Calculated properties

Formula & Symmetry & System & Method & Remark & Result \\
\hline
ordered Ba3.5Sr0.5PbTe5 & Amm2, #38 & - & DFT-r2SCAN & - & calculated bandgap energy 1.7 eV \\
NaPSe3 & C2/m, #12 & (110) slab, 12.0 Å film & WC & - & conduction band minimum below the vacuum level 4.2 eV \\
Zn6Pd3La2 & P-62m, #189 & (10-10) slab, 13.2 Å film & DFT-HSE06 & doubtful: it includes the strain energy of another functional's geometry & γ_surf 1.0 J/m² \\
Ga2Nb5Sb & I4/mcm, #140 & neutral carbon in an interstitial position (C_i), 32-atom cell & DFT-r2SCAN & - & largest atomic shift in the host crystal 0.066 Å \\
LaTaN2O & Pbcm & (010) surface, 5.6 Å film & DFT-HSE06 & - & conduction band minimum below the vacuum level 1.8 eV \\
Ga2Ag5Ba & Immm, #71 & (010) slab, 7.5 Å film & DFT-PBEsol & - & γ_surf 0.8 J/m² \\
AuNb & Cmme, #67 & - & DFT-PBEsol & - & formation enthalpy -0.1 eV per atom \\
Sn3Pd4SrBa2 & P-4m2, #115 & neutral palladium vacancy defect (Vac_Pd) (site 3 of 3), 30-atom cell, from the pure elements & DFT-r2SCAN & doubtful: it includes the strain energy of another functional's geometry & formation energy E_f 1.0 eV \\
RhTi2C & R-3m, #166 & - & SevenNet-0 (machine-learned potential) & - & arithmetic mean of the Voigt and Reuss shear moduli 63.62 GPa; isotropic Young's modulus in the Voigt–Reuss–Hill (VRH) scheme 170.3 GPa; elastic tensor component C11 262.5 GPa; elastic tensor component C12 93.90 GPa; elastic tensor component C13 143.6 GPa; elastic tensor component C33 325.8 GPa \\
SrHOCl & P6_3mc, #186 & (11-20) slab, 6.2 Å film & AM05 & - & ionization potential (IP) 5.4 eV \\
CsNaHgTe2 & I-4m2 & (100) surface, 11.9 Å film & DFT-HSE06 & - & ionization potential (IP) 4.7 eV \\
Rh2CrTe4 & C2/m, #12 & - & HISS & - & maximum atom-resolved spin moment 3.747 Bohr magnetons \\